First-principles data

Compound & Symmetry & Case & Theory & Remark & Result \\
\hline
nitrogen on the oxygen site near the interface of a-Al2O3 on a-In3GaZn2O8 & - & 6.9 Å into the amorphous In3GaZn2O8 from interface 1, at a site bonded to 1 Ga + 1 In + 2 Zn, Fermi level at the VBM of amorphous In3GaZn2O8, against N2 molecules and O2 molecules & HISS & one site in one model; includes a wider rearrangement of the stack; not converged with the cell's size; not checked against measurements & defect formation energy in charge state +5 -6.67 eV; defect formation energy in charge state +3 -2.60 eV; defect formation energy in charge state +2 -0.31 eV; defect formation energy in charge state +1 2.31 eV \\
atomic O adsorbed on Ru(0001) precovered with 1.9 (MeCp) per nm² & - & 1.59 nm² cell & rev-vdW-DF2 & this method missed its lab check on clean surfaces & ΔE_form (ref. H2O(g) and H2(g)) -0.60 eV \\
near-interface H interstitial at coherently strained Al0.5Ga0.5N on GaN(0001) & - & 5.3 Å into the GaN from interface 1, the Ga face, (0001), of GaN against Al0.5Ga0.5N, bonded to 1 N at charge +1, bonded to 3 Ga at charge -1, Fermi level at the VBM of GaN, against H2 molecules & HSE06 & one site in one model; not checked against measurements & defect formation energy in charge state -1 5.05 eV \\
oxygen vacancy near the a-HfO2/a-Al2O3 interface & - & with the Fermi level at the a-HfO2 VBM and O2 molecules as reference state, 0.9 Å into a-Al2O3 from interface 1, bonds to 2 aluminum and 1 hafnium & r2SCAN & one site in one model; a lower structure may be missing; not checked against measurements & defect formation energy in charge state +2 1.17 eV \\
TiC & No. 225 & neutral missing Ti atom, Δμi ≤ 0 and vacancy E_f ≥ 0 as the only bounds on the rich limits, no limits from other compounds & optB86b-vdW on r2SCAN geometries & not checked against measurements; the vacancy reconstructs & formation energy under Ti-rich conditions 5.20 eV; formation energy under C-rich conditions 4.34 eV \\
O adatom on Ir(211) precovered with 1.6 hexafluoroacetylacetonate per nm² & - & 1.82 nm² cell, hfac: hexafluoroacetylacetonate & RPBE//rev-vdW-DF2 & the same calculation in rev-vdW-DF2 missed its lab check on clean surfaces & ΔE_form (ref. H2O(g) and H2(g)) 0.21 eV \\
interstitial O atom in the vicinity of the a-SiO2/a-InGaZnO4 interface & - & 5.7 Å into the amorphous InGaZnO4 from interface 1, bonded to 1 In + 1 O + 1 Zn at charge +2, bonded to 2 Ga + 1 In + 1 Zn at charge -2, Fermi level at the VBM of amorphous InGaZnO4, against O2 molecules & r2SCAN & one site in one model; not converged with the cell's size; an unsure charge correction; its depth differs with its charge; not checked against measurements & defect formation energy in charge state +2 0.43 eV \\
CHCHCCHCHCC surface species on a NiAl(100) slab with aluminum termination & - & - & RPBE//rev-vdW-DF2 & the same calculation in rev-vdW-DF2 missed its lab check & ΔE_form (ref. CH4(g) and H2(g)) 9.15 eV \\
SiF3 adsorbate on Si-terminated NbSi2(10-12) bearing 5.2 Cl atoms nm⁻² & - & slab area 1.53 × 10⁻¹⁴ cm² per cell & rev-vdW-DF2 & this method missed its lab check on clean surfaces & formation energy relative to HF(g), SiH4(g) and H2(g) -4.29 eV; shift in adsorption energy vs. the clean surface (positive if weaker) 0.13 eV \\
atomic Ru adsorbed on Ru/Si-terminated CsCl-type RuSi(110) precovered with 12.3 Si per nm² & - & slab area 0.97 × 10⁻¹⁴ cm² per cell & optB88-vdW//rev-vdW-DF2 & the same calculation in rev-vdW-DF2 missed its lab check on clean surfaces; the surface itself rearranges & E_form relative to bulk Ru -0.36 eV; shift in adsorption energy vs. the clean surface (positive if weaker) -2.13 eV \\
fluorine incorporated in place of oxygen in an amorphous InGaZnO4 network quenched at 270 kelvin per picosecond & - & site mean, EF set to the CBM, μ values = ½E(F2) and ½E(O2) & HSE06 & a learned potential made the glass; not checked against measurements & formation energy in charge state +1 -0.81 eV \\
interstitial H near the interface of Al2O3 on cation-terminated In0.5Ga0.5As(001) & - & 0.4 Å into the amorphous Al2O3 from interface 1, the upper cation-terminated (001) face of In0.5Ga0.5As against Al2O3, bonded to 1 O at charge +1, bonded to 1 In at charge -1, Fermi level at the VBM of In0.5Ga0.5As, against H2 molecules & r2SCAN & one site in one model; not checked against measurements & defect formation energy in charge state +1 -0.43 eV \\
adsorbed MoF2 on the Mo–Si-terminated t-MoSi2(110) surface (t = tetragonal) & - & - & rev-vdW-DF2 & this method missed its lab check & E_form (ref. Mo(s), HF(g), H2(g)) -1.33 eV \\
an As vacancy near the interface of HfO2 on Ga-terminated GaAs(001) & - & 4.7 Å into the GaAs from interface 1, the upper cation-terminated (001) face of GaAs against HfO2, at a site bonded to 4 Ga, Fermi level at the VBM of GaAs, against grey As & HSE06 & one site in one model; not converged with the cell's size; not checked against measurements & defect formation energy in charge state -1 4.33 eV \\
NH on η2-CuAl(001), Al/Cu termination, axes chosen so that b < c < a & - & - & RPBE//rev-vdW-DF2 & the same calculation in rev-vdW-DF2 missed its lab check & ΔE_form (ref. NH3(g) and H2(g)) 0.03 eV \\
oxygen vacancy near the a-ZrO2/a-Al2O3 interface & - & 2.0 Å from interface 1 on the amorphous ZrO2 side, bonded to 3 Zr atoms, EF at the valence-band top of amorphous ZrO2, relative to molecular O2 & r2SCAN & one site in one model; not converged with the cell's size; not checked against measurements & defect formation energy in charge state -1 10.13 eV \\